DFT (r2SCAN) predicts that beta-GaO(OH) [Pmn21] has an incompressibility of 153 GPa.
AFQMC on cohesion (against r2SCAN) predicts that rhombohedral BaSr₂Sb₂O₈ [R3̄m] has a change in cohesive energy on going from DFT to auxiliary-field QMC of -0.03 eV/atom.
hybrid DFT (HSE06) predicts that tetragonal ZnBe₃Te₄ [I4̄2m] has a calculated E_g (direct) of 2.75 eV and a calculated band gap with SOC of 2.44 eV.
DFT (r2SCAN) gives orthorhombic TaCoNi₂ [Amm2] a −ΔE_rxn for N₂ uptake of 4.47 eV per molecule and a N₂ uptake by weight in the first reaction step of 0.8 %.
DFT (PBEsol) predicts that the orthorhombic Y₃Ni₃Ga₈ (123) surface [Immm] (NSP calculation) has a vacuum work function of 4.09 eV.
DFT (r2SCAN) predicts that Co3Pt5 [Cmmm] has a V/N of 14.0 Å^3/atom.
r2SCAN+rVV10 gives Mg2O(OH)2 [P-3m1] a density ρ of 2.79 g/cm3, a formation energy ΔE_cp relative to the most competing phases of 24 meV/atom and an E_coh of 4.61 eV/atom.
DFT (r2SCAN) gives Y4CoTe [R3m] a calculated E_g of 0.00 eV.
HSE06 fit to orders predicts that triclinic Mn₃(SeO₃)₄ [P1̄] (transition: Curie) has a Curie–Weiss temperature Θ_CW from a spin-model fit to HSE06 energies of magnetic orders of 12 K.
DFT (r2SCAN) gives chalcopyrite ZnSnAs2 [I-42d] a formation energy of -0.26 eV/atom. Measurements on it find a formation enthalpy of -58.6 kJ/mol.
DFT (r2SCAN) gives the olivine-type Ca₂SiS₄ (010) surface a surface energy γ of 0.66 J/m².
DFT (r2SCAN) gives hexagonal AgCd₃ [P6̄m2] a density ρ of 9.21 g/cm3, a formation energy ΔE_cp relative to the most competing phases of 20 meV/atom, an E_coh of 1.55 eV/atom and a DOS at the Fermi level of 0.27 per eV per atom.